Simulation summary

## amorphous oxide of In and Zn in the atomic ratio 1:3, H atom (of a hydroxyl; nearest O at 1.012 and 1.62 Å; its O has Zn at 1.98 Å (which has 3 O), In at 2.18 Å (5 O), Zn at 2.21 Å (5 O)) at an O vacancy holding two H (charge +2; as one H on metal and a hydroxyl; the missing O was bonded to 1 In and 3 Zn; nearest metals Zn at 1.9 Å, Zn at 1.9 Å, In at 2.4 Å, Zn at 2.5 Å and Zn at 3.0 Å)
DFT (r2SCAN) results
remark: such values missed their lab check, which had only other elements; a learned potential made the glass
²H NMR quadrupolar coupling parameter C_Q: 0.171 MHz
EFG asymmetry parameter η: 0.04

## intermediate in the aqueous cleavage of the Si-N bond of Si(NHSiH3)2(OH)-NHSiH3 (a cluster model of silicon nitride) by H2F3⁻, 3 further explicit waters, etchant at 1 mol/L, associative path; at this point: adduct
ωB97M-V/SMD//B3LYP-D4 results
Wiberg bond index of the Si–N bond to the leaving group: 0.44
IAO partial charge of the central Si: 1.78 e
leaving N atom charge (IAO): -0.95 e
Si-F Wiberg bond order (new bond): 0.45

## amorphous InGaZnO4, Ga atom (bonded to 5 O; 3.83 Å from the defect) at interstitial H (charge +1; as a hydroxyl; nearest metals In at 2.3 Å, Ga at 2.4 Å, In at 2.5 Å, Ga at 2.6 Å and Ga at 2.9 Å)
HSE06 on r2SCAN geometries results
remark: such values missed their lab check; a learned potential made the glass
⁷¹Ga QCC (C_Q): 10.9 MHz

## bare Mo(110) vs. a-Ta2O5 (4.7 OH/nm²), initial uptake of MoCl5 with no inhibitor, precursor gas at 10 Pa
transition-state theory on optB88-vdW//r2SCAN+rVV10 (no better than guessing on published processes) results
remark: r2SCAN+rVV10 missed its lab check on sticking probabilities; first steps on ideal surfaces, not a film's selectivity; one patch of a glass that a learned potential made; the slab has a lower form; this approach missed its lab check on selectivity; uptake on Mo(110) may be too high; uptake on Ta2O5 may be too high
log10(R_Mo(110)/R_Ta2O5) for uptake at 250 °C: 0.0
log10(R_Mo(110)/R_Ta2O5) for uptake at 400 °C: 0.0
log10(R_Mo(110)/R_Ta2O5) for uptake at 550 °C: 0.0

## wurtzite Al0.75Sc0.25N with Zn on 8.33% of the cation sites and O on 8.33% of the anion sites, stress-free, one quasi-random Al32Sc12Zn4N44O4 cell, uniform polarization reversal through the layered hexagonal structure
DFT (LDA) results
remark: not checked against measurements
polarization switching barrier: 97.4 meV per formula unit
end-point energy difference of the switching path (final minus initial) at fixed dopant arrangement: 22.0 meV per formula unit

## monolayer PtSe2 on a polar monolayer of α-In2Se3-type Ga2Se3, 1×1 on 1×1 cells, the polar layer strained to fit, the polar layer's dipole towards PtSe2, which lies on its fourfold side
optB86b-vdW results
remark: not checked against measurements
VB edge position relative to E_vac on the upper side: -5.024 eV
conduction band minimum relative to the top vacuum level: -4.462 eV

## reaction IrH(a) → Ir(a) + H(a) on IrAl(110) with a mixed Al/Ir termination
optB88-vdW//rev-vdW-DF2 results
remark: this method puts whole depositions too far uphill
ΔE of reaction with adsorbates at infinite separation: -0.09 eV

## c-ZrO2 (111) slab in vacuum (Fm-3m, 2 cation layers), bare slab, symmetry preserved
LDA on r2SCAN+rVV10 geometries results
remark: not checked against measurements
ΔE_bulk of the parent phase relative to the m-phase (P21/c): 94.9 meV per cation